Computed values

| formula | symmetry | case | method | remark | net magnetic moment μ [μB per atom] |
|---|---|---|---|---|---|
| monoclinic Cr$_{2}$Fe$_{3}$Ni$_{4}$ intermetallic | C2/m | - | r2SCAN | doubtful | 0.56 |
| tetragonal Fe$_{4}$Pt$_{5}$Ni intermetallic | P4/mmm | at a pressure of 6 GPa | r2SCAN | - | 1.53 |
| orthorhombic Ni1 O3 Se1 | Pnma | biaxially strained by -4.5% in the (001) plane | PBEsol | not the ground state | 0.40 |
| rhombohedral calcium cobalt fluoride CaCoF$_{6}$ | R$\bar{3}$m | lattice fixed to that of BaCoF$_{6}$ | HSE06 | - | 0.62 |
| orthorhombic F6 N1 O2 Pt1 | Cmmm | - | r²SCAN+D3(BJ) | - | 0.10 |
| TlRuCrO6 | P312 | - | PBEsol | - | 0.09 |
| TiMoTaO6 | P-31c | -1.5% uniaxial strain along [11-20] | HSE06 | - | 0.33 |
| RbMnCl3 | P4/mbm | spins up-up-down | LDA+U | - | 0.33 |
| monoclinic Ag1 Fe2 Sb1 Te4 | C2 | - | r2SCAN | - | 0.95 |
| Co2NiPd | P4/nmm | - | GAM | - | 1.16 |
| Co4AuSn5 | P4/mmm | - | WC | - | 0.24 |
| monoclinic silver chromium fluoride Ag$_{3}$CrF$_{7}$ | Cm | - | PBEsol | - | 0.18 |
| monoclinic Ni$_{3}$CoPt$_{4}$ intermetallic | C2/m | - | r2SCAN | - | 0.78 |
| cubic VFeCoGa intermetallic | F$\bar{4}$3m | - | v2-sregTM | - | 0.25 |
| monoclinic C$_{8}$H$_{32}$B$_{6}$CrO$_{2}$ | P2$_{1}$/c | at a pressure of 1.5 GPa | r²SCAN+rVV10 | not the ground state; doubtful: the cells may be in different spin or electronic states, so their differences needn't come from the stated change | 0.08 |
| triclinic Fe4 O13 Sb5 | P$\bar{1}$ | - | vdW-DF2 | not the ground state | 0.86 |